{"compound": "Fe4Co3", "space_group": "I4/mmm", "system": "(101) surface, 8.3 Å film", "method": "PBEsol", "specific surface energy [J/m^2]": 3.02}
{"compound": "Rh3Al2Pt22", "space_group": "P1", "system": "close pair", "method": "PBEsol", "electronic DOS in a window of about ±0.4 eV centered on the Fermi energy [states/eV per atom]": 1.179}
{"compound": "Y8BTe4Se3", "space_group": "R-3m", "system": "P substitutional on Te (P_{Te}) (site 1 of 2), 1 out of 8", "method": "HSE06", "substitution energy [eV]": 0.95}
{"compound": "VHfS2Se2", "system": "sheet", "method": "r2SCAN", "remark": "doubtful", "electron work function [eV]": 5.85}
{"compound": "(100) Zn2Cu4Y surface", "space_group": "I4/mmm", "system": "9.5 Å slab", "method": "HISS", "remark": "doubtful", "electronic DOS in a window of about ±0.2 eV centered on the Fermi energy [states/eV per atom]": 0.286}
{"compound": "Ni4Ti4Ge3Si5", "space_group": "Pm", "system": "Mn substitutional on Ni (Mn_{Ni}) (site 1 of 4), 1 out of 8", "method": "r2SCAN+rVV10", "electronic DOS in a window of about ±0.4 eV centered on the Fermi energy [states/eV per atom]": 0.603}
{"compound": "BiIn7Au4", "space_group": "P-43m", "system": "Cd substitutional on In (Cd_{In}) (site 1 of 3), 1 out of 14", "method": "HSE06", "substitution energy [eV]": 0.02}
{"compound": "Mo3Nb2Ta", "space_group": "P4/mmm", "system": "Ti substitutional on Nb (Ti_{Nb}), 1 out of 8", "method": "PBEsol", "substitution energy [eV]": 0.10}
{"compound": "In3ZrHf2", "system": "(010) film, t_film ≈ 13 Å, surface ∥ parent {110}_tet, Sn replacing the outermost In", "method": "HSE06", "calculated bandgap energy [eV]": 0.00}
{"compound": "Cs2AuBr7", "space_group": "I4/mmm", "system": "(100) surface, 4.0 Å film", "method": "HSE06", "electron affinity χ [eV]": 4.77}
{"compound": "Al4GaPAs4", "space_group": "Imm2", "method": "HSE06", "cell length a [Å]": 3.990, "unit cell dimension b [Å]": 19.94, "cell parameter along the c axis [Å]": 5.636, "D_calc [g/cc]": 3.765, "average distance from each atom to its closest neighbor [Å]": 2.424, "shortest interatomic contact [Å]": 2.375}
{"compound": "delafossite CoPtO2", "system": "Ta substitutional on Pt (Ta_{Pt}), 1 out of 7", "method": "PBEsol", "electronic DOS in a window of about ±0.4 eV centered on the Fermi energy [states/eV per atom]": 0.437}
{"compound": "MoTa7", "space_group": "P2/m", "method": "rev-vdW-DF2", "electronic DOS in a window of about ±0.4 eV centered on the Fermi energy [states/eV per atom]": 1.226}
{"compound": "Rb3FrTe2", "space_group": "P-4m2", "system": "neutral Te vacancy defect (Vac_{Te}), simulation box of 24 atoms", "method": "r2SCAN", "average outward displacement of the defect's nearest neighbors [Å]": 0.080, "maximum host-atom displacement Δr_max [Å]": 0.280}
{"compound": "2H-ScCuO2", "space_group": "P63/mmc", "system": "Gd substituting for Sc, 1 in 8", "method": "rev-vdW-DF2+U", "total spin moment per cell [μ_B]": 7, "highest spin moment of any atom [μ_B]": 6.834}
{"compound": "TiZr2GeO8", "space_group": "C2/m", "system": "neutral Zr vacancy defect (Vac_{Zr}), simulation box of 36 atoms", "method": "PBEsol", "remark": "doubtful: the moment doesn't fit the electron count, so bands are partly filled on this k-mesh", "calculated largest spacing between adjacent energy levels near the Fermi level [eV]": 1.996, "calculated occupied-unoccupied gap [eV]": 0.000}